Calculated properties

| crystal | symmetry | method | result |
|---|---|---|---|
| Mg3Ni | Pnma | DFT-r2SCAN | V_zz(Ni) 1.23 ×10²¹ V/m²; η_Q(Ni) 0.24; magnitude of the Ni quadrupole coupling constant 4.83 MHz; Ni NQR frequency ν_NQR (highest line) 2.44 MHz |
| ScRh4Ge6 | I-42m | DFT-r2SCAN | V_zz(Sc) 4.25 ×10²¹ V/m²; η_Q(Sc) 0.00; magnitude of the Sc quadrupole coupling constant 22.6 MHz; Sc NQR frequency ν_NQR (highest line) 4.84 MHz; V_zz(Rh) -4.10 ×10²¹ V/m²; η_Q(Rh) 0.63 |